Calculated properties

formula  space group  theory  remark  excess enthalpy over a mechanical mixture of Cmmm InBiO₄ and Cmmm InPO₄ [meV atom⁻¹]
In₂BiPO₈  Immm, orthorhombic  PBEsol  doubtful: the cell and its end members may not have kept one structure  32.87